r2SCAN+rVV10 run on amorphous Al–Lu–O (27.2 at.% Al, 12.8 at.% Lu and 60 at.% O) (remark: a learned potential made the glass) finished: mass per unit volume = 5.558 g/cm³, E-modulus = 136 GPa, mean coordination of the cations = 5.03, mean bond length = 1.983 angstrom, formation energy E_f = -3.41 eV atom⁻¹
r2SCAN with HSE06's shift run on amorphous Ga3Se7 (remark: a learned potential made the glass) finished: n at 1550 nm = 2.650
r2SCAN meta-GGA run on amorphous CoFeSiB (atomic ratio Co:Fe:Si:B = 51:21:16:12) (remark: a learned potential made the glass) finished: mass per unit volume = 7.523 g/cm³, mean coordination number (MCN) = 12.2, mean bond length = 2.462 angstrom, formation energy E_f = -0.0925 eV atom⁻¹
r2SCAN with HSE06's shift run on amorphous Hf–Ba–O (26.2 at.% Hf, 10.7 at.% Ba and 63.1 at.% O) (remark: a learned potential made the glass) finished: calculated Tauc gap = 5.42 eV, n at 633 nm = 1.955
r2SCAN with HSE06's shift run on amorphous Zr–Al–La–Ti–O (13.1 at.% Zr, 9.5 at.% Al, 9.5 at.% La, 4.4 at.% Ti and 63.5 at.% O) (remark: a learned potential made the glass) finished: calculated Tauc gap = 4.63 eV, n at 633 nm = 2.049
r2SCAN with HSE06's shift run on amorphous Ge25In7Se68 (remark: a learned potential made the glass; this method failed a lab check: Tauc gap, between like materials) finished: calculated Tauc gap = 1.55 eV
r2SCAN+rVV10 run on amorphous Al–Hf–Ga–O (16.6 at.% Al, 11.7 at.% Hf, 9.4 at.% Ga and 62.3 at.% O) (remark: a learned potential made the glass) finished: mass per unit volume = 5.906 g/cm³, E-modulus = 134 GPa, mean coordination of the cations = 5.11, mean bond length = 1.940 angstrom, formation energy E_f = -3.09 eV atom⁻¹
r2SCAN meta-GGA run on amorphous La41Zr30Ta29 oxide (remark: a learned potential made the glass) finished: static dielectric constant ε_0 = 23.6
r2SCAN with HSE06's shift run on amorphous La–Ti–Hf–Si–O (13.5 at.% La, 11 at.% Ti, 6 at.% Hf, 5 at.% Si and 64.4 at.% O) (remark: a learned potential made the glass) finished: calculated Tauc gap = 4.54 eV, n at 633 nm = 2.058
r2SCAN meta-GGA run on amorphous Hf–Y–O–N (20.5 at.% Hf, 17.5 at.% Y, 51.5 at.% O and 10.5 at.% N) (remark: a learned potential made the glass) finished: static dielectric constant ε_0 = 21.4
r2SCAN meta-GGA run on amorphous Hf54Al46 oxynitride with 11% N (remark: a learned potential made the glass) finished: static dielectric constant ε_0 = 14.4
r2SCAN+rVV10 run on amorphous As40S60 (remark: a learned potential made the glass) finished: mass per unit volume = 3.088 g/cm³, E-modulus = 15.0 GPa, mean coordination number (MCN) = 2.40, mean bond length = 2.284 angstrom, formation energy E_f = -0.0656 eV atom⁻¹
r2SCAN meta-GGA run on amorphous Si58H42 at 1.839 g/cm³ (remark: a learned potential made the glass) finished: static dielectric constant ε_0 = 9.15
r2SCAN meta-GGA run on amorphous Ga–Sn–In–Zn–O (14.3 at.% Ga, 9.5 at.% Sn, 7.9 at.% In, 7.9 at.% Zn and 60.3 at.% O) (remark: a learned potential made the glass) finished: static dielectric constant ε_0 = 13.4
r2SCAN with HSE06's shift run on amorphous Al95Hf5 oxide (remark: a learned potential made the glass) finished: calculated Tauc gap = 5.81 eV, n at 633 nm = 1.701
r2SCAN+rVV10 run on amorphous Si–B–O–N (20.8 at.% Si, 16.4 at.% B, 55.9 at.% O and 6.9 at.% N) (remark: a learned potential made the glass) finished: mass per unit volume = 2.125 g/cm³, E-modulus = 58.5 GPa, mean coordination of the cations = 3.52, mean bond length = 1.542 angstrom, formation energy E_f = -2.55 eV atom⁻¹
r2SCAN+rVV10 run on amorphous C40B30N30 at 3.587 g/cm³ (remark: a learned potential made the glass) finished: E-modulus = 836 GPa, mean coordination number (MCN) = 3.92, mean bond length = 1.516 angstrom, formation energy E_f = 0.00786 eV atom⁻¹, hydrostatic pressure P = 48 GPa
r2SCAN+rVV10 run on amorphous In–Sn–Si–Ge–O (16.6 at.% In, 11.2 at.% Sn, 6.1 at.% Si, 2.2 at.% Ge and 63.9 at.% O) (remark: a learned potential made the glass) finished: mass per unit volume = 5.851 g/cm³, E-modulus = 99.6 GPa, mean coordination of the cations = 5.37, mean bond length = 2.040 angstrom, formation energy E_f = -1.97 eV atom⁻¹
r2SCAN+rVV10 run on amorphous Zr42Ti31Hf27 oxide (remark: a learned potential made the glass) finished: mass per unit volume = 6.004 g/cm³, E-modulus = 132 GPa, mean coordination of the cations = 6.17, mean bond length = 2.070 angstrom, formation energy E_f = -3.56 eV atom⁻¹
r2SCAN meta-GGA run on amorphous Co–B–P (68 at.% Co, 22 at.% B and 10 at.% P) (remark: a learned potential made the glass) finished: mass per unit volume = 7.850 g/cm³, mean coordination number (MCN) = 11.6, mean bond length = 2.370 angstrom, formation energy E_f = -0.0716 eV atom⁻¹
r2SCAN+rVV10 run on amorphous La–Al–Hf–Zr–O–N (26.6 at.% La, 10 at.% Al, 2.5 at.% Hf, 2.5 at.% Zr, 45.6 at.% O and 12.9 at.% N) (remark: a learned potential made the glass) finished: mass per unit volume = 5.913 g/cm³, E-modulus = 89.6 GPa, mean coordination of the cations = 5.80, mean bond length = 2.343 angstrom, formation energy E_f = -3.09 eV atom⁻¹
r2SCAN with HSE06's shift run on amorphous Si–Al–O–N (27.7 at.% Si, 14.2 at.% Al, 20.9 at.% O and 37.2 at.% N) (remark: a learned potential made the glass) finished: calculated Tauc gap = 5.03 eV, n at 633 nm = 1.887
r2SCAN with HSE06's shift run on amorphous Ta–Ba–Te–O (17.4 at.% Ta, 9 at.% Ba, 7 at.% Te and 66.6 at.% O) (remark: a learned potential made the glass) finished: calculated Tauc gap = 4.29 eV, n at 633 nm = 1.987
r2SCAN with HSE06's shift run on amorphous Ge39As31Se30 (remark: a learned potential made the glass) finished: n at 1550 nm = 3.954